DFT results

Compound, Symmetry, Theory, Volume [Å³ per atom]
CuAt2O6, P2_1, r²SCAN+U, 14.0